With r2SCAN on r2SCAN+rVV10 geometries, we obtain for an isolated slab with 8 metal-atom layers built from bulk ferroelectric Pca21 HfO$_{2}$ in the (011) orientation (bulk P ∥ c, 1 × [substitutional N_O on the +P face, H⁺(ads) on the −P face] per 37 Å² cell) (remark: not checked against measurements; the bare film is only metastable) a total-energy change from the pristine slab per charge pair introduced at the surfaces, with NH$_{3}$ as reactant and H$_{2}$O as product (negative = exothermic) of 0.376 eV.
Calculations on an N atom (bonded to 2 C and Hf; one of 2 alike) of intact adsorbed Hf(NEtMe)4 on Mo(110), with half a layer of O in threefold hollows (2×1) (coverage 0.55 per nm²) with RPBE ΔSCF on r2SCAN+rVV10 geometries (remark: its lab check passed, but had no case like this; at best metastable, as a reacted form is lower) yield a N 1s core-level binding energy (CLBE, Fermi-level reference, aligned to one measured peak) of 397.36 eV.
With PBE0-D3(BJ)/SMD//B3LYP-D4, we obtain for the aqueous cleavage of the Si-B bond of SiF3-BH3⁻ (a cluster model of boron-doped silicon) by F⁻ (1 M etchant, 3 more waters treated explicitly, associative channel) (remark: this method missed its lab check; the change with temperature is unreliable; continuum solvation is poor at so high a charge) a log10 of the reaction rate per bond in 1/s from the Eyring equation at 80 °C with 1 M etchant of -8.8.
With RPBE on r2SCAN geometries, we obtain for the B PKA in cubic BN (space group F-43m, No. 216) (one 74 eV recoil event along [0.34 0.92 -1] in a 184-atom cell at 0 K, 4-fold coordinated by N, launched 49° from the vector to a bonded neighbour, initial line of flight passing 0.6 Å from the B atom 2.5 Å ahead) (remark: not checked against measurements) a stored defect energy after relaxation of 14.09 eV.
With RPBE//rev-vdW-DF2, we obtain for the reaction SiCl3* → SiCl2* + Cl* on Si/Ti-terminated Ti5Si3(0001) (remark: not checked against measurements; the program warned about an electronic state) a ΔE of reaction with adsorbates at infinite separation of -1.27 eV.
With G0W0@ωB97X-D3(BJ)//ωB97X-D3(BJ), we obtain for gaseous GeMe(OH)2 (name: dihydroxo(methyl)germanium) (remark: not checked against measurements) a binding energy of occupied level 7, counted from the highest, with levels of like energy grouped of 14.0 eV, a binding energy of occupied level 8, counted from the highest, with levels of like energy grouped of 14.4 eV, a binding energy of occupied level 9, counted from the highest, with levels of like energy grouped of 14.7 eV, a binding energy of occupied level 10, counted from the highest, with levels of like energy grouped of 15.0 eV, a binding energy of occupied level 11, counted from the highest, with levels of like energy grouped of 16.7 eV and a binding energy of occupied level 12, counted from the highest, with levels of like energy grouped of 18.3 eV.
Calculations on an ordered monolayer of the sulfonic acid C6H6O3S (R-SO3H → RSO3* + H*, R = phenyl, H* on a surface anion) on pristine (110) face of RuO$_{2}$ (5.1 molecules/nm², 2 per cell) with rev-vdW-DF2 (remark: this kind of calculation missed its lab check; r2SCAN+rVV10's magnetism here may be an artefact; not every molecule is bonded to the surface; without spin, though the layer may be magnetic) yield a SAM thickness (uncoated surface's top atom to molecules' top atom, H atoms excluded) of 6.9 angstrom.
Calculations on one He atom in amorphous SnO$_{2}$ network (at one cell's bottleneck, in a ring of 4 Sn and 4 O atoms, centred 1.56 Å from the nearest atom of the undisturbed glass, closest contacts He to O 1.96 Å and He to O 1.98 Å) with r2SCAN+rVV10 (remark: not checked against measurements; a learned potential made the glass) yield an energy barrier for permeation from the gas phase to the highest saddle point on the most favourable path through the glass of 1.81 eV, an E$_{TS}$ − E$_{min}$ for diffusion (TS: highest point of the easiest path through the glass, min: lowest-energy site) of 1.38 eV and a zero-point energy correction to the permeation barrier of 0.09 eV.
With r2SCAN ΔSCF on r2SCAN+rVV10 geometries, we obtain for an O atom (in C4H12NO3Si; bonded to H and O; donating an H bond to O) of the adsorbed product of the step O-SiH2(NEt2)* + O3 → O-SiH(NEt2)(OOOH)* (earlier: SiH2(NEt2)2 binds at O-H and loses NEt2 as HNEt2) on α-cristobalite SiO$_{2}$(101) surface with 4.9 single silanol groups per nm² (θ = 0.61 nm⁻²) (remark: its lab check passed, but had no case like this; the product may have lower forms) a ΔBE_initial(O 1s) vs. substrate peak of 1.94 eV.
Calculations on an O atom (neighbours Ga at 1.92 Å (which has 4 O), Zn at 1.97 Å (4 O), Zn at 1.99 Å (4 O), Zn at 2.05 Å (4 O); 2.48 Å from the defect) at an O vacancy (charge +2; the missing O was bonded to 1 In and 3 Zn; nearest metals Zn at 2.0 Å, Zn at 2.0 Å, Zn at 2.3 Å, In at 2.4 Å and In at 3.3 Å) in amorphous oxide with a metal composition of In:Ga:Zn = 1:1:2 (broadened by 1 eV, energy scale aligned to the experimental peak of ZnO) with LAK with a full core hole on r2SCAN geometries (remark: not checked against measurements; a learned potential made the glass; includes a lasting rearrangement of the glass) yield an O K-edge XANES peak height (absolute cross section, peak 1 of 3) of 1.02 Mb, a peak absorption cross section at the oxygen K edge (2nd peak out of 3) of 1.01 Mb and a σ$_{peak}$ (O K-edge XAS, peak 3 of 3) of 0.39 Mb.
With r2SCAN with semicore states, we obtain for gallium zinc oxide (amorphous, 1 Ga per 5 Zn) (defect-free) (remark: such values missed their lab check; a learned potential made the glass) a highest average absolute ⁶⁷Zn quadrupole coupling constant C_Q of 7 quenched models of 24.0 MHz, a 1σ sample-to-sample spread in the mean absolute ⁶⁷Zn quadrupolar coupling constant C_Q across 7 quenched samples of 0.7 MHz, an average magnitude of the ⁷¹Ga quadrupole coupling constant C_Q, mean of 7 quenched samples of 16.7 MHz, a mean size of the quadrupole coupling C_Q of ⁷¹Ga, lowest of 7 quenched samples of 14.6 MHz, a mean size of the quadrupole coupling C_Q of ⁷¹Ga, highest of 7 quenched samples of 19.6 MHz and a 1σ spread of the average magnitude of the ⁷¹Ga nuclear quadrupole coupling constant (C_Q) over 7 quenched structures of 1.9 MHz.
With rev-vdW-DF2, we obtain for the reaction Rh(PF3)* → Rh* + PF3* on Rh(111) precovered with 6.0 P per nm² (1.01 nm² cell) (remark: the barrier may be too high, as the path starts above the reactants' lowest state) a Rh–P distance in the transition state, breaking bond of 3.40 angstrom, an imaginary frequency of the transition state (magnitude, rigid slab) of 35 cm^-1, a q$_{Bader}$(ads) at the TS of 0.00 e and a ZPVE correction to the forward barrier height of -0.01 eV.
Calculations on an O atom (neighbours Zn at 1.98 Å (which has 4 O), In at 2.10 Å (6 O), Zn at 2.11 Å (5 O), In at 2.15 Å (7 O)) in amorphous In-Zn oxide (In:Zn = 2:1) (defect-free, quenched sample 4, 1 eV broadening, energy scale calibrated to ZnO's measured peak) with r2SCAN with a full core hole (remark: such values missed their lab check; a learned potential made the glass) yield an E$_{onset}$ (O K-edge, σ = 0.25 Mb) of 531.79 eV, an intensity-weighted mean energy of the O K-edge absorption (528–548 eV) of 538.82 eV, a location of the 1st of 3 maxima in the O K-edge absorption cross-section of 533.8 eV, an O K-edge photoabsorption peak location (no. 2 of 3) of 537.9 eV and an E$_{peak}$ (O K-edge absorption, peak 3 of 3) of 544.0 eV.
With r2SCAN meta-GGA, we obtain for Hf at the Al position neighboring a H interstitial defect in rhombohedral LaAlO$_{3}$ (space group R-3c, No. 167) (charge +1, C1 symmetry, local vibrational mode: the 2nd highest of 4, mainly a stretch of Hf-H) (remark: may depend on the cell's size and k-points) a harmonic vibrational wavenumber of 1062 cm^-1.
With rev-vdW-DF2, we obtain for subsurface boron occupying an interstitial position in Cu(110) (B: 1.8 at./nm², strongest-binding site 2.15–4.3 Å deep) a largest shift in a host atom's position of 0.23 angstrom and a host-lattice strain energy of 0.59 eV.
Calculations on V_O in amorphous In-Ta-O (In:Ta = 5:1 at. ratio) (over 11 sampled electron-trap-capable sites, E$_{C}$ − E$_{F}$ = 0 eV) with HSE06 hybrid DFT (remark: a learned potential made the glass; not checked against measurements; single trapped electrons weren't searched, and may be lower in hybrids) yield a share of sites most stable in charge state +2 of 73 % and a share of sites most stable in charge state 0 of 27 %.
Calculations on cubic GaSb (space group F-43m, No. 216) ((110)[1-10] shear loading, all other σ$_{ij}$ = 0) with RPBE (remark: not checked against measurements) yield an engineering shear strain at peak shear stress of 28 %.
With r2SCAN on r2SCAN+rVV10 geometries, we obtain for a surface Ru atom (bonded to O and 9 Ru, and to Ni of the adsorbate; 1.1 Å below the adsorbate-free surface's top heavy atom; one of 3 alike) beside intact adsorbed NiCp2 on Ru(0001) surface with a 1/4 ML p(2×2) oxygen adlayer in hcp hollow sites (θ = 0.99 nm⁻²) (remark: partly dissociated, with a bond stretched by over 18%) a net Bader charge of the ruthenium atom in the ground state of 0.20 e, a Bader charge on Ru in the core-hole state, including the charge of the hole of -0.12 e and a spread of the Ru 3d5/2 initial-state shifts across like atoms (highest minus lowest) of 0.08 eV.
Calculations on a Ga atom (bonded to 4 O; 1.98 Å from the defect) at an O vacancy (charge +2; the missing O was bonded to 2 Ga and 1 Zn; nearest metals Ga at 1.7 Å, Ga at 2.0 Å, Zn at 2.3 Å, Ga at 2.6 Å and Ga at 2.7 Å) in gallium zinc oxide (amorphous, 1 Ga per 1 Zn) with LAK on r2SCAN geometries (remark: such values missed their lab check; a learned potential made the glass) yield a ⁷¹Ga QCC (C_Q) of 26.3 MHz.
Calculations on an O atom (bonded to 2 In and 2 Zn; 3.97 Å from the defect) at interstitial H (charge -1; as H on metal; nearest metals Zn at 1.6 Å, Zn at 1.7 Å, Ga at 2.5 Å, Zn at 2.5 Å and Ga at 3.0 Å) in amorphous In-Ga-Zn oxide (In:Ga:Zn = 2:1:3) with r2SCAN meta-GGA (remark: not checked against measurements; a learned potential made the glass; usually not the lowest form at this charge; without the cell's charged background, about 0.2 eV higher per unit of positive charge; with the core hole its sign may differ) yield an O 1s BE shift (initial state only) vs. mean O BE of the defect-free film of 0.03 eV and an initial-state ΔBE(O 1s) vs. the same atom without the defect of 0.32 eV.
With r2SCAN+rVV10, we obtain for an MFM capacitor at V = 0 (film: Pca21 ZrO$_{2}$ (001), both electrodes: Mo (110)) (8 cation planes thick, bcc Mo strained to fit the film, abrupt single-domain model, polarization counted from cubic fluorite, with 1 O removed for each outermost cation at its top interface, polarized toward the top interface) (remark: not checked against measurements) a zero-field P$_{z}$ of the mid-film structure (cubic fluorite reference) of 42.1 μC cm⁻², a D (mid-film) of 39.8 μC cm⁻², an out-of-plane strain at the film center relative to bulk with the same in-plane lattice parameters of 0.3 % and a bulk-averaged out-of-plane polar cation–anion offset Δz$_{bulk}$ of 0.29 angstrom.
Calculations on an isolated slab with 8 metal-atom layers built from bulk ferroelectric Pca21 Hf$_{0.5}$Zr$_{0.5}$O$_{2}$ in the (101) orientation (1×2 slab, polar along c, layer-by-layer Hf/Zr ordering, each 74 Å² cell carrying 3 added F⁻ on its positive face and 3 F in place of O on its negative face) with LDA on r2SCAN+rVV10 geometries (remark: not checked against measurements; includes the effect of the field from its faces' net charge; the bare film is only metastable) yield a total-energy change from the pristine slab per charge pair introduced at the surfaces, with HF as reactant and H$_{2}$O as product (negative = exothermic) of -3.294 eV.
Calculations on model 3 of an H-containing O vacancy near the interface of SiO$_{2}$ on Si(001) (0.3 Å from interface 1 on the Si side) with r2SCAN meta-GGA (remark: one site in one model; a metastable level in HSE06; the same calculation in HSE06 missed its lab check) yield an E$_{t}$ − E$_{v}$ (+1/0), Si of 0.56 eV and an E$_{t}$ − E$_{v}$ (0/-1), Si of 0.51 eV.
Calculations on Si nitride Si-N scission by H$_{3}$PO$_{4}$ (Si(NH$_{2}$)$_{2}$(OH)-NHSiH$_{3}$ cluster, aqueous phase) (1 M etchant, 4 more waters treated explicitly, associative channel) with PBE0-D3(BJ)/SMD//B3LYP-D4 (remark: this method missed its lab check; in ωB97M-V/SMD it lies below a neighboring minimum, so is no barrier from that side) yield a relative Gibbs energy of TS4 (hydrogen transfer, 25 °C, separated reactants taken as zero) of -45.5 kJ/mol.